DFT results

| compound | space group | system | theory | remark | result |
|---|---|---|---|---|---|
| GaTi2C | R-3m | neutral vacancy on the Ga sublattice, periodic cell with 64 atoms | HSE06 | - | near-Fermi-level density of states (DOS, window half-width ≈ 0.4 eV) 0.286 states/eV per atom |
| CsMnBiCl6 | P312 | neutral Bi interstitial, 27-atom cell, from the pure elements | PBEsol | - | defect formation enthalpy ΔH_f 1.60 eV |
| CdHg3ZnTe5 | R3m | (11-20) surface, 4.5 Å film | PBEsol | - | specific surface energy 0.17 J/m2 |
| Al8Mo3 | C2/m | substitutional Pb impurity at the Al site (site 4 of 4), sublattice concentration 1/24 | r2SCAN | - | ΔE_sub 3.25 eV |
| NiCo3Rh2 | P3m1 | (11-20)-oriented surface, slab thickness = 7.7 Å | SevenNet-0 (machine-learned potential) | - | specific surface energy 2.07 J/m2 |
| IrBaCsH6 | F-43m | (110)-oriented surface, slab thickness = 8.8 Å | HSE06 | - | E_vac − E_CBM 1.40 eV |
| SrPbHf2O6 | Amm2 | Au substituting for Pb, 1 in 4 | PBEsol | doubtful | theoretical maximum bandgap in the neighbourhood of the Fermi energy 1.847 eV |
| RuY2Ca | P4/mmm | (110)-oriented surface, slab thickness = 4.8 Å | HISS | - | near-Fermi-level density of states (DOS, window half-width ≈ 0.2 eV) 0.861 states/eV per atom |
| Mg2Sc2Pt3 | R-3m | - | PBEsol | - | near-Fermi-level density of states (DOS, window half-width ≈ 0.2 eV) 0.529 states/eV per atom; Voigt–Reuss–Hill shear modulus 41.16 GPa; VRH Young's modulus 109.7 GPa; stiffness matrix element C11 177.8 GPa; stiffness matrix element C12 96.53 GPa; stiffness matrix element C13 71.22 GPa |
| Cu6TiY | Pmm2 | - | SevenNet-l3i5 (machine-learned potential) | - | volume per atom 14.7 Å3/atom |
| InRh5Ta4 | P4/mmm | (101)-oriented surface, slab thickness = 8.5 Å | HSE06 | - | theoretical band gap 0.00 eV |
| Sc2IrO6 | P42/mnm | (001) surface, 14.0 Å film | HSEsol+SOC | doubtful: it includes the strain energy of another functional's geometry | specific surface energy 1.57 J/m2 |